{"formula": "Chevrel-phase NaMo6Se8", "xc": "DFT (r2SCAN)", "density of states within about 0.4 eV of the Fermi level [states/eV per atom]": 0.472}
{"formula": "Mg2Cu3Zn", "sg": "P63/mmc", "case": "neutral Mg-on-Zn antisite, 36-atom cell", "xc": "r²SCAN+D4", "density of states within about 0.4 eV of the Fermi level [states/eV per atom]": 0.325}
{"formula": "tetragonal SrMgZnGa2", "sg": "I-4m2", "xc": "hybrid DFT (HSE06)", "density of states within about 0.4 eV of the Fermi level [states/eV per atom]": 0.357, "shear modulus (Hill average) [GPa]": 33.88, "Young's modulus (Hill average) [GPa]": 81.98, "elastic constant C11 [GPa]": 92.59, "elastic constant C12 [GPa]": 14.80, "elastic constant C13 [GPa]": 30.74}
{"formula": "Ba3InSb2O9", "sg": "P-3m1", "case": "Cs substituting for Ba (site 1 of 2), 16.7% Cs", "xc": "AM05", "density of states within about 0.4 eV of the Fermi level [states/eV per atom]": 0.037}
{"formula": "tetragonal RuAsO4", "sg": "I41md", "case": "neutral Ru vacancy, 24 atoms per supercell", "xc": "hybrid DFT (HSE06)", "remark": "doubtful: the run may have ended in a false, metastable or unconverged electronic or spin state", "density of states within about 0.4 eV of the Fermi level [states/eV per atom]": 0.118}
{"formula": "orthorhombic Pd7SnSb2", "sg": "Fmmm", "xc": "DFT (r2SCAN)", "density of states within about 0.4 eV of the Fermi level [states/eV per atom]": 0.351}
{"formula": "L12 CrPt3", "case": "Ge replacing Pt, 16.7% Ge-doped", "xc": "hybrid DFT (HSE06)", "remark": "doubtful: the cells may be in different spin or electronic states, so their differences needn't come from the stated change", "density of states within about 0.4 eV of the Fermi level [states/eV per atom]": 0.411, "spin polarisation near the Fermi level [%]": 15.75, "net spin moment of the cell [μB]": 8.006, "largest spin moment on one atom [μB]": 3.647}
{"formula": "BaTaO3", "sg": "Pm-3m", "xc": "WC", "density of states within about 0.4 eV of the Fermi level [states/eV per atom]": 0.234}
{"formula": "hexagonal GdAgSi", "sg": "P-62m", "case": "Y replacing Gd, 1 out of 9", "xc": "DFT (r2SCAN)", "density of states within about 0.4 eV of the Fermi level [states/eV per atom]": 0.193, "spin polarisation near the Fermi level [%]": 3.32, "net spin moment of the cell [μB]": 56.5, "largest spin moment on one atom [μB]": 7.104}
{"formula": "cubic Ti3TaN", "sg": "Pm-3m", "xc": "WC", "density of states within about 0.4 eV of the Fermi level [states/eV per atom]": 0.673}
{"formula": "G-phase Ti6Co7Al16", "case": "neutral Co vacancy (site 1 of 2), 29 atoms per supercell", "xc": "N12", "density of states within about 0.4 eV of the Fermi level [states/eV per atom]": 0.661}
{"formula": "rhombohedral Ca4Ag3Bi", "sg": "R-3m", "xc": "hybrid DFT (HSE06)", "density of states within about 0.4 eV of the Fermi level [states/eV per atom]": 0.419, "shear modulus (Hill average) [GPa]": 16.17, "Young's modulus (Hill average) [GPa]": 41.82, "elastic constant C11 [GPa]": 63.46, "elastic constant C12 [GPa]": 27.47, "elastic constant C13 [GPa]": 21.83}
{"formula": "tetragonal K2VFCl4", "sg": "P4/mmm", "case": "neutral vanadium vacancy, 32 atoms per supercell", "xc": "DFT (r2SCAN)", "remark": "doubtful: the average over energy may be far from the value at the Fermi level itself, and can even change the other way", "density of states within about 0.4 eV of the Fermi level [states/eV per atom]": 0.380, "spin polarisation near the Fermi level [%]": 57.35}
{"formula": "Nb6WMo5", "sg": "Immm", "xc": "DFT-PBEsol", "density of states within about 0.4 eV of the Fermi level [states/eV per atom]": 0.664}
{"formula": "monoclinic Hf3Co7Ni2", "sg": "C2/m", "case": "neutral Hf vacancy (20-fold site), 36 atoms per supercell", "xc": "DFT (r2SCAN)", "density of states within about 0.4 eV of the Fermi level [states/eV per atom]": 0.937, "spin polarisation near the Fermi level [%]": -49.30, "net spin moment of the cell [μB]": 26.83, "largest spin moment on one atom [μB]": 1.603}
{"formula": "monoclinic La3Ru2Sn7", "sg": "P2/m", "case": "As replacing Sn (site 2 of 4), 1 out of 14", "xc": "BEEF-vdW", "density of states within about 0.4 eV of the Fermi level [states/eV per atom]": 0.664}
{"formula": "rhombohedral YTaN2", "sg": "R-3m", "case": "Lu replacing Y, 1 out of 7", "xc": "r²SCAN+rVV10", "density of states within about 0.4 eV of the Fermi level [states/eV per atom]": 0.317}
{"formula": "triclinic ZrSnS3Se", "sg": "P1", "case": "In replacing Sn (5-fold site), 1 out of 4", "xc": "r²SCAN+rVV10", "density of states within about 0.4 eV of the Fermi level [states/eV per atom]": 0.308}
{"formula": "tetragonal Ti2VMo5", "sg": "I4/mmm", "case": "Nb replacing vanadium, 1 out of 4", "xc": "r²SCAN+SOC", "density of states within about 0.4 eV of the Fermi level [states/eV per atom]": 1.006}
{"formula": "orthorhombic Ti3VN4", "sg": "Cmmm", "xc": "mBEEF", "density of states within about 0.4 eV of the Fermi level [states/eV per atom]": 0.481}
{"formula": "Au13Cu3", "sg": "Amm2", "xc": "r²SCAN+SOC", "density of states within about 0.4 eV of the Fermi level [states/eV per atom]": 0.276}
{"formula": "rhombohedral Mg4Pd3Au", "sg": "R-3m", "case": "neutral antisite Pd on the Au sublattice, 32 atoms per supercell", "xc": "DFT (r2SCAN)", "density of states within about 0.4 eV of the Fermi level [states/eV per atom]": 0.338}
{"formula": "tetragonal Ba2Ag3InAl4", "sg": "P-4m2", "xc": "r²SCAN+SOC", "density of states within about 0.4 eV of the Fermi level [states/eV per atom]": 0.524}
{"formula": "NbW3Se8", "sg": "Imm2", "case": "Sb substituting for W (site 1 of 2), 1 in 6", "xc": "HISS", "density of states within about 0.4 eV of the Fermi level [states/eV per atom]": 0.118}